Compound, Space group, Case, Theory, Seebeck coefficient α for a doping density of 1e+18/cm³ at 600 K [μV/K], Seebeck coefficient α for a doping density of 1e+19/cm³ at 600 K [μV/K], Seebeck coefficient α for a doping density of 1e+20/cm³ at 600 K [μV/K], Seebeck coefficient α for a doping density of 1e+21/cm³ at 600 K [μV/K]
Ag2CdO4, I4_1/a, electron transport, HSE06 + spin-orbit coupling, -657, -459, -264, -100
geikielite (MgTiO3), R-3, hole transport, HSE06 + spin-orbit coupling, 870, 672, 474, 276